| Formula | Space group | System | Theory | Remark | Result |
|---|---|---|---|---|---|
| H/Si(001)-(2×1) with one subsurface C atom under the active site | - | reaction PH3(g) + H* → PH2* + H2(g) (exchange with a surface group; the two bonds swap partners) at a surface Si atom, slab model with a 2.36 nm² lateral cell | r2SCAN+rVV10 | not checked against measurements | adsorption energy of the reactant before it reacts (negative values mean binding) -0.20 eV; energy change on going from the separated reactants to the separated products -0.23 eV; reaction energy to the adsorbed product state, referenced to the separated reactants, before desorption -0.26 eV; energy needed to release the adsorbed product into the gas phase 0.02 eV |
| ordered Ge0.25Si0.75 | P-4m2 | lanthanum substituting for germanium, atomically ordered alloy | r2SCAN | - | number of unpaired electrons (q = +1) 0.0; number of unpaired electrons (q = 0) 1; number of unpaired electrons (q = -1) 0.0; m_loc(La), q = 0, PAW-sphere projection 0.04 μB |
| a shorted capacitor of polar (Pca21) Hf0.5Zr0.5O2 (111) between Ru(0001) electrodes | - | 6 cation planes thick, ordered alloy, hcp Ru strained to fit the film, abrupt single-domain model, polarization counted from cubic fluorite, polarized from bottom to top, with one added O atom just above cation plane 1 from the bottom (by its place in the cubic fluorite), one per 45 Å², neutral cell, planes counted from the interface that the polarization points away from | r2SCAN+rVV10 | not checked against measurements; the defect is spread over several sites | mean Bader charge per cation in cation plane 1 2.61 e; mean Bader charge per cation in cation plane 2 2.67 e; mean Bader charge per cation in cation plane 3 2.67 e; mean Bader charge per cation in cation plane 4 2.67 e; mean Bader charge per cation in cation plane 5 2.67 e; mean Bader charge per cation in cation plane 6 2.53 e |
| NH(ads) → H(ads) + N(ads) on Mo(110) at 12.5 nm⁻² NH precoverage | - | slab area 1.12 × 10⁻¹⁴ cm² per cell | RPBE//rev-vdW-DF2 | the layer rearranges into a higher form than its reference, and a lower one may exist | forward activation barrier from the adsorbed reactant 1.41 eV |
| the gas-phase reaction HfCp2Cl2 + SiH3OSiOSiH3 → Hf(SiCl(OSiH3)2)Cp2Cl | - | second reactant: a molecular model of a twofold Si, which is a silylene; surface modeled: silica | ωB97X-D3(BJ) | - | Hf–Cl distance in the product (broken bond) 3.98 angstrom; MBO of the broken Hf–Cl bond in the product 0.04; Hf–Si internuclear separation for the product's new bond 2.66 angstrom; BO_Mayer(Hf–Si) of the new bond in the product 0.83; Si–Cl internuclear separation for the product's new bond 2.10 angstrom; BO_Mayer(Si–Cl) of the new bond in the product 1.05 |
| amorphous 10:1:1 indium-gallium-zinc oxide | - | In atom (bonded to 5 O; to 4 O without the defect; 3.19 Å from the defect) at an O vacancy holding two H (charge +2; as one H on metal and a hydroxyl; the missing O was bonded to 3 In; nearest metals In at 1.8 Å, In at 2.3 Å, In at 2.3 Å, In at 3.2 Å and In at 3.6 Å) | HSE06 on r2SCAN geometries | such values missed their lab check, which had only other elements; a learned potential made the glass | ¹¹⁵In quadrupolar coupling constant C_Q 211 MHz |
| rutile TiO2 with 2 Al for Ti and 1 O vacancy in 16 formula units | - | lowest arrangement found, (101) film clamped to the lattice of IrO2, space group P1, the ideal rutile cell's axes, single domain at 0 K and fixed strain | PBEsol | the same calculation in r2SCAN+rVV10 missed its lab check; the rutile cell can't hold a distortion that may lower it; a very soft mode makes the permittivity uncertain normal to the film; functionals give different space groups; for one orientation of the dopants; the cell is polar, so this may be a frozen ferroelectric's response; undoped rutile TiO2 comes out much too soft | Tr(ε_static)/3 254; static dielectric constant perpendicular to the film 426; εa(0) 113; static relative permittivity along the b axis 91.7; static dielectric constant along c 560 |
| loss of a neutral Si atom on electron ionization of gaseous Si(NH2) to leave NH2⁺ and 2 free electrons | - | - | B2GP-PLYP-D3(BJ)//ωB97X-D3(BJ) | not checked against measurements | 0 K thermochemical limit for the reaction 15.42 eV |